Computed values

BaAgAs (P6_3/mmc)
functional: r2SCAN meta-GGA
formation energy: -0.9 eV/atom

Ca3AsP2 (P-62m)
functional: r2SCAN meta-GGA
formation energy: -1.3 eV/atom